Simulation summary

formula & system & method & remark & transition level above valence band of amorphous HfO2 (+4/+3) [eV] \\
\hline
V_O with added N near the a-HfO2/a-SiO2 interface & in the amorphous HfO2, 2.0 Å away from interface 1 & HSE06 hybrid DFT & one site in one model; the passivant doesn't stay bonded at the defect; a nearby site is lower; a lower state of another sort isn't counted; includes a wider rearrangement of the stack; this method missed its lab check & 1.15 \\